{"formula": "clean (100) surface of germanium with p(2×2) ordering of buckled dimers", "case": "surface Ge atom (bonded to 3 Ge, and to Cl of the adsorbate; 0.5 Å below the adsorbate-free surface's top heavy atom) beside the adsorbed product of the step MoO2Cl2 → MoO2Cl* + Cl*, adsorption density 0.78 nm⁻²", "xc": "r²SCAN ΔSCF on r²SCAN+rVV10 geometries", "remark": "its lab check passed, but had no case like this; a 3p hole stands in for the 3d one; the product may have lower forms", "Ge 3d5/2 binding energy (referenced to the vacuum level of the adsorbate-free surface, calibrated to one measured line) [eV]": 34.27, "Ge 3d5/2 chemical shift referenced to the substrate's own Ge 3d5/2 line [eV]": 0.47, "initial-state component of the Ge 3d5/2 binding energy shift with respect to the substrate line [eV]": 0.32, "final-state relaxation term in BE(Ge 3d5/2) − BE(substrate Ge 3d5/2) [eV]": 0.15}
{"formula": "Si0.5Ge0.5(100)-(2×1) slab whose dimer atoms each carry one H", "case": "surface Ge atom (bonded to H and 2 Ge, and to Si of the adsorbate; 0.1 Å above the adsorbate-free surface's top heavy atom) beside reacted SiF2 (inserted into a surface Ge-Si bond), adsorption density 0.82 nm⁻²", "xc": "HSE06 ΔSCF on r²SCAN+rVV10 geometries", "remark": "its lab check passed, but had no case like this; one random arrangement of the alloy; a 3p hole stands in for the 3d one; other products may be lower", "Ge 3d5/2 binding energy (referenced to the vacuum level of the adsorbate-free surface, calibrated to one measured line) [eV]": 33.94, "Ge 3d5/2 chemical shift referenced to the substrate's own Ge 3d5/2 line [eV]": 0.25}
{"formula": "fluorinated rutile GeO2(110), with 5.6 terminal F and 5.6 bridging F per nm²", "case": "surface Ge atom (bonded to 4 O and 2 F; 1.9 Å below the surface's top heavy atom; one of 6 alike)", "xc": "r²SCAN ΔSCF on r²SCAN+rVV10 geometries", "remark": "its lab check passed, but had no case like this; a 3p hole stands in for the 3d one", "Ge 3d5/2 photoelectron peak position on a vacuum-referenced binding-energy scale calibrated with one experimental line [eV]": 40.52, "Ge 3d5/2 chemical shift referenced to the substrate's own Ge 3d5/2 line [eV]": 0.75, "initial-state component of the Ge 3d5/2 binding energy shift with respect to the substrate line [eV]": 0.45, "final-state relaxation term in BE(Ge 3d5/2) − BE(substrate Ge 3d5/2) [eV]": 0.30}
{"formula": "uncovered (111) face of iridium", "case": "Ge atom (in GeH3; bonded to 3 H, and to Ir of the surface) of the adsorbed product of the step GeH4 → GeH3* + H*, adsorption density 0.98 nm⁻²", "xc": "PBEsol ΔSCF on r²SCAN+rVV10 geometries", "remark": "its lab check passed, but had no case like this; a 3p hole stands in for the 3d one; the product may have lower forms", "binding energy of the Ge 3d5/2 photoemission line (zero at the Fermi level, calibrated using one measured line) [eV]": 28.67}